DFT results

## La2GeI2 (R-3m), temperature: 300
Boltzmann equation in PET-MAD, on a structure that the potential relaxed and DFT didn't results
fractional contribution of the wave-like channel to κ_ph at T = 300 K from the BTE using a machine-learning potential (MLP): 1 %
4-phonon scattering normalised by total scattering for heat-transporting modes at 300 K (phonon Boltzmann equation, MLFF): 10 %
Λ at κ_cum/κ_L = 0.5 (MLP-based phonon BTE, 300 K): 40.6 nm

## Ba3ZrSiSe7 (P63), temperature: 300
Boltzmann equation in PET-MAD, on a structure that the potential relaxed and DFT didn't results
fractional contribution of the wave-like channel to κ_ph at T = 300 K from the BTE using a machine-learning potential (MLP): 27 %
4-phonon scattering normalised by total scattering for heat-transporting modes at 300 K (phonon Boltzmann equation, MLFF): 9 %
Λ at κ_cum/κ_L = 0.5 (MLP-based phonon BTE, 300 K): 17.2 nm